Calculated properties

According to revPBE, TiZrHfPb3O9 (space group P3m1) (ε_biax = +2% in the (0001) plane) has a directional harmonic mean hole mass ⟨1/mh*⟩⁻¹ of 1.794 m_e, a strain energy of 9.329 meV per atom and a ⟨σ∥⟩ (tension positive) of 5.050 GPa.
At the GFN1-xTB (tight binding) level, Ti3ZrN4 (space group C2/m) (ε_biax = +2% in the (010) plane) shows an average volume per atom of 9.6 Å3/atom.
At the WC level, Co4Fe2InGe (space group P4/nmm) (remark: doubtful: it includes the strain energy of another functional's geometry) shows an E_f of -0.07 eV atom⁻¹.
At the HSE06@PBE level, ZrSi7C8 (space group P3m1) shows a computed energy band gap of 1.75 eV.
According to DFT (r2SCAN), tin selenide (SnSe) (space group Cmcm) (uniaxial [100] strain of -1.5%) has a directional harmonic mean hole mass ⟨1/mh*⟩⁻¹ of 0.138 m_e. Experiment gives unstrained SnSe (orthorhombic, Pnma) a hole mass of 0.15 m_e (density-of-states).
According to rSCAN, PbSiN2 (space group R3m) has a conduction-band effective mass of 0.38 m_e.
According to DFT (PBEsol), Ta5HfN6 (space group P-6m2) has a volumetric mass density of 15.26 g/cm³, an average nearest-neighbour interatomic distance of 2.194 Å, a lattice constant a of 2.966 Å, a c of 16.67 Å and a ⟨d⟩ from the Ta site to its 6 NNs of 2.199 Å.
According to DFT (PBE), CaGa4O7 (space group C2/c) (-3% uniaxial strain along [001], other dimensions held) has a computed energy band gap of 2.54 eV.
According to DFT (r2SCAN), cubic perovskite lead metastannate (remark: doubtful) has a directional harmonic mean hole mass ⟨1/mh*⟩⁻¹ of 1.436 m_e.
According to DFT (LDA), NiFe3 (space group Fm-3m) (at 3 gigapascals) has a computed energy band gap of 0.00 eV.
At the PET-OMAD-S (machine-learned potential) level, AlGaSb2 (space group P3m1) (ε_biax = -1.5% in the (10-10) plane) (remark: without LO-TO splitting) shows a highest-frequency Γ mode without LO–TO splitting of 334 cm^-1.
According to DFT (PBEsol), HfCaO2 (space group R3m) (remark: doubtful) has a directional harmonic mean hole mass ⟨1/mh*⟩⁻¹ of 1.274 m_e.
According to hybrid DFT (HSE06), lanthanum lutetium oxide (LaLuO3) (space group I4/mcm) has a computed energy band gap of 4.06 eV. Experiment gives LaLuO3 (perovskite, Pnma) an optical gap of 5.6 eV.
According to DFT (PBEsol), Mg2Sb2O7 (space group C2/m) has an average volume per atom of 13.8 Å3/atom.
At the SevenNet-l3i5 (machine-learned potential) level, TaSn2GeO8 (space group Pmm2) shows an E_f of -1.74 eV atom⁻¹.
At the WC level, SnPbO2Te (space group I4mm) shows a density of electronic states g(E) within roughly 0.2 eV on either side of the Fermi level of 0.305 states/eV per atom.